Within rSCAN, the (0001) facet of In₂S₃ (R-3c, no. 167) (8.8 Å film) (remark: doubtful: it includes the strain energy of another functional's geometry) is found to have a surface energy of 0.11 J/m².